Computed values

BaAu2P2 (space group P2_1/m, No. 11)
functional: optB86b-vdW
density of states within about 0.2 eV of the Fermi level: 0.444 states/eV per atom

Ir5Pt (space group Cmmm, No. 65), -1% biaxial strain in the (001) plane
functional: HSE
density of states within about 0.2 eV of the Fermi level: 0.799 states/eV per atom
energy relative to the unstrained cell: 5.766 meV/atom
mean in-plane stress, positive in tension: -6.782 GPa

Ni6GeSi2 (space group P-6, No. 174)
functional: HISS+SOC
density of states within about 0.2 eV of the Fermi level: 0.203 states/eV per atom

TiTaCo2Si2 (space group Amm2), -2.4% biaxial strain in the (010) plane
functional: r2SCAN+SOC
density of states within about 0.2 eV of the Fermi level: 0.708 states/eV per atom
energy relative to the unstrained cell: 6.329 meV/atom
mean in-plane stress, positive in tension: -3.171 GPa

BaCuZnIn (space group R3m, No. 160), on the lattice of BaPtZnIn
functional: r²SCAN
density of states within about 0.2 eV of the Fermi level: 0.670 states/eV per atom
mean Fermi velocity: 4.176 10⁵ m/s
Drude plasma energy (mean over directions): 4.484 eV
Drude plasma energy (in the basal plane): 5.039 eV
Drude plasma energy (along c): 3.090 eV
resistivity times mean free path, ρλ (mean over directions): 16.50 10⁻¹⁶ Ω m²

CuGa3Bi2Se2 (space group P-4m2)
functional: GGA-PBEsol
density of states within about 0.2 eV of the Fermi level: 0.187 states/eV per atom
shear modulus (Hill average): 19.98 GPa
Young's modulus (Hill average): 53.17 GPa
elastic constant C11: 81.84 GPa
elastic constant C12: 35.61 GPa
elastic constant C13: 43.03 GPa

Co2FeSn (space group P4/mmm, No. 123)
functional: BLYP
density of states within about 0.2 eV of the Fermi level: 0.718 states/eV per atom
mean Fermi velocity: 2.874 10⁵ m/s
spin polarisation near the Fermi level: -41.84 %
largest spin moment on one atom: 2.868 μB

Mg2Pd2Sn (space group Immm, No. 71), on the lattice of Mg2Pd2Ga
functional: r²SCAN
density of states within about 0.2 eV of the Fermi level: 0.368 states/eV per atom

Ir2RhPt (space group I-4m2)
functional: DFT-LDA
density of states within about 0.2 eV of the Fermi level: 1.041 states/eV per atom
mean Fermi velocity: 4.805 10⁵ m/s

Sc3S4 (space group I4/mmm, No. 139), +0.8% biaxial strain in the (100) plane
functional: r2SCAN+D3(BJ)
density of states within about 0.2 eV of the Fermi level: 0.272 states/eV per atom
energy relative to the unstrained cell: 1.784 meV/atom
mean in-plane stress, positive in tension: 1.785 GPa

Ir2TiGa (space group Fm-3m, No. 225)
functional: WC
density of states within about 0.2 eV of the Fermi level: 1.320 states/eV per atom
mean Fermi velocity: 1.870 10⁵ m/s

HfZrTi2N2 (space group Pm, No. 6)
functional: WC
density of states within about 0.2 eV of the Fermi level: 0.490 states/eV per atom

La3CoSn (space group Pm-3m, No. 221), +1.6% biaxial strain in the (111) plane, other dimensions held
functional: DFT-LDA
density of states within about 0.2 eV of the Fermi level: 0.776 states/eV per atom
energy relative to the unstrained cell: 5.778 meV/atom
mean in-plane stress, positive in tension: 2.027 GPa

InTiPt6 (space group P4/mmm, No. 123)
functional: r2SCAN-L
density of states within about 0.2 eV of the Fermi level: 0.551 states/eV per atom

LaPt2Si (space group R-3m, No. 166)
functional: HSE
density of states within about 0.2 eV of the Fermi level: 0.344 states/eV per atom
mean Fermi velocity: 7.734 10⁵ m/s

TaRh2Cu (space group P4/mmm)
functional: HSE
density of states within about 0.2 eV of the Fermi level: 0.125 states/eV per atom